Simulation summary

| Crystal | Space group | System | Functional | Remark | Result |
|---|---|---|---|---|---|
| Rh2AgZn3 | Cmmm | - | DFT (r2SCAN) | - | density of electronic states g(E) within roughly 0.4 eV on either side of the Fermi level 0.214 states/eV per atom |
| Ti5Mo3Al4N4 | P3m1 | Cd on the Al site (site 1 of 4), 8.33% Cd | hybrid DFT (HSE06) | - | density of electronic states g(E) within roughly 0.4 eV on either side of the Fermi level 0.426 states/eV per atom |
| IrSn2 | Fm-3m | Cr on the Sn site, 1 in 16 | DFT (r2SCAN) | - | density of electronic states g(E) within roughly 0.4 eV on either side of the Fermi level 0.423 states/eV per atom; spin polarization near the Fermi level 5.32 %; net spin magnetisation per cell 2.621 Bohr magnetons; highest spin magnetic moment among all atomic sites 3.409 Bohr magnetons |
| Pt5PdTe12 | C2/m | neutral Pt vacancy (site 2 of 3), 36-atom cell | rev-vdW-DF2 | - | density of electronic states g(E) within roughly 0.4 eV on either side of the Fermi level 0.386 states/eV per atom |
| TaNbW2Co12 | Pmm2 | neutral W vacancy (site 2 of 2), 32-atom cell | r2SCAN+rVV10 | - | density of electronic states g(E) within roughly 0.4 eV on either side of the Fermi level 0.735 states/eV per atom; spin polarization near the Fermi level -47.82 %; net spin magnetisation per cell 17.62 Bohr magnetons; highest spin magnetic moment among all atomic sites 1.409 Bohr magnetons |
| ordered Zr0.625Ti0.375N | Cmm2 | Hf on the Zr site (site 1 of 4), 1 in 10 | hybrid DFT (HSE06) | - | density of electronic states g(E) within roughly 0.4 eV on either side of the Fermi level 0.306 states/eV per atom |
| Y2FeZnC | P4/mmm | Cu on the Fe site, 1 in 6 | hybrid DFT (HSE06) | - | density of electronic states g(E) within roughly 0.4 eV on either side of the Fermi level 0.363 states/eV per atom |
| Ni5AlAs | P4/mmm | - | hybrid DFT (HSE06) | - | density of electronic states g(E) within roughly 0.4 eV on either side of the Fermi level 0.150 states/eV per atom |
| Cu2CdAlTe4 | Fmm2 | - | hybrid DFT (HSE06) | - | density of electronic states g(E) within roughly 0.4 eV on either side of the Fermi level 0.382 states/eV per atom |
| Nb3Mn2Co7 | C2/m | Rh on the Co site (6-fold site), 1 in 21 | DFT (r2SCAN) | - | density of electronic states g(E) within roughly 0.4 eV on either side of the Fermi level 0.982 states/eV per atom; spin polarization near the Fermi level -16.83 %; net spin magnetisation per cell 44.15 Bohr magnetons; highest spin magnetic moment among all atomic sites 3.148 Bohr magnetons |
| Cu3Au-type TiPt3 | - | Au on the Ti site, 1 in 8 | DFT-LDA | doubtful | density of electronic states g(E) within roughly 0.4 eV on either side of the Fermi level 0.487 states/eV per atom |
| Ca3ZnAl3Ge2 | P-62m | - | DFT (r2SCAN) | - | density of electronic states g(E) within roughly 0.4 eV on either side of the Fermi level 0.293 states/eV per atom |
| Sr3BiO6 | R-3 | - | TASK | - | density of electronic states g(E) within roughly 0.4 eV on either side of the Fermi level 0.964 states/eV per atom |
| CaPdNiAl5 | Imm2 | neutral Ni vacancy, 32-atom cell | hybrid DFT (HSE06) | - | density of electronic states g(E) within roughly 0.4 eV on either side of the Fermi level 0.288 states/eV per atom |
| La2Zn3InAl4 | P-4m2 | neutral Al antisite on the La site, 30-atom cell | hybrid DFT (HSE06) | - | density of electronic states g(E) within roughly 0.4 eV on either side of the Fermi level 0.239 states/eV per atom |
| Hf4GaSnN2 | P-6m2 | Nb on the Hf site (site 2 of 2), 1 in 16 | rev-vdW-DF2 | - | density of electronic states g(E) within roughly 0.4 eV on either side of the Fermi level 0.375 states/eV per atom |
| ZrMoN2 | P-6m2 | F on the N site (next to 3 Mo and 2 Zr), 1 in 16 | rMS-RPBEl | - | density of electronic states g(E) within roughly 0.4 eV on either side of the Fermi level 0.407 states/eV per atom |
| TiAlN | I-4m2 | - | DFT (PBEsol) | - | density of electronic states g(E) within roughly 0.4 eV on either side of the Fermi level 0.585 states/eV per atom |
| Y10Ga3Bi3 | P-62m | - | BEEF-vdW | - | density of electronic states g(E) within roughly 0.4 eV on either side of the Fermi level 0.794 states/eV per atom |
| SrLaCoH6 | F-43m | neutral Co vacancy, 36-atom cell | HSEsol | - | density of electronic states g(E) within roughly 0.4 eV on either side of the Fermi level 0.078 states/eV per atom; spin polarization near the Fermi level 99.97 %; highest spin magnetic moment among all atomic sites 1.187 Bohr magnetons |
| Ca2Mg3Pd | R-3m | Zn on the Mg site, 16.7% Zn | DFT (r2SCAN) | - | density of electronic states g(E) within roughly 0.4 eV on either side of the Fermi level 0.574 states/eV per atom |
| La4CoBiSb | Amm2 | - | BEEF-vdW | - | density of electronic states g(E) within roughly 0.4 eV on either side of the Fermi level 0.805 states/eV per atom; La4CoBi2–La4CoSb2 mixing energy (Cmmm endmembers as reference) 1.113 meV per atom |
| Y2CoNiB2N2 | P-4m2 | neutral Co antisite on the N site, 32-atom cell | DFT (PBEsol) | - | density of electronic states g(E) within roughly 0.4 eV on either side of the Fermi level 0.361 states/eV per atom |
| Nb4ZnSnC2 | P-6m2 | - | HSE03 | - | density of electronic states g(E) within roughly 0.4 eV on either side of the Fermi level 0.412 states/eV per atom |
| Hf5Ti2C7 | P-1 | neutral interstitial C, 42-atom cell | hybrid DFT (HSE06) | - | density of electronic states g(E) within roughly 0.4 eV on either side of the Fermi level 0.117 states/eV per atom |
| In6AsSb5 | P4mm | Sn on the In site (next to 2 In and 8 Sb), 1 in 12 | HSE03 | doubtful | density of electronic states g(E) within roughly 0.4 eV on either side of the Fermi level 0.418 states/eV per atom |
| Ta3B2 | P4/mbm | Se on the B site, 1 in 12 | DFT (PBEsol) | - | density of electronic states g(E) within roughly 0.4 eV on either side of the Fermi level 0.252 states/eV per atom |
| Sc2Cu4AlGa5 | Cmmm | - | mBEEF | - | density of electronic states g(E) within roughly 0.4 eV on either side of the Fermi level 0.289 states/eV per atom |
| TaNb5C3 | R3 | neutral Nb vacancy (site 2 of 3), 36-atom cell | DFT (PBEsol) | - | density of electronic states g(E) within roughly 0.4 eV on either side of the Fermi level 0.563 states/eV per atom |
| MgPd2Ga | P4/mmm | neutral Ga vacancy, 32-atom cell | BEEF-vdW | - | density of electronic states g(E) within roughly 0.4 eV on either side of the Fermi level 0.386 states/eV per atom |
| BaIrNiCu | R3m | Ag on the Ir site, 1 in 8 | MS-PBEl | - | density of electronic states g(E) within roughly 0.4 eV on either side of the Fermi level 0.765 states/eV per atom |
| Ga7AlN6P2 | P3m1 | neutral P vacancy (next to 4 Ga), 48-atom cell | DFT (PBEsol) | - | density of electronic states g(E) within roughly 0.4 eV on either side of the Fermi level 0.089 states/eV per atom |